Calculated properties

## Ba1 Sb3 (#12)
r²SCAN+rVV10 results
energy of formation: -0.69 eV per atom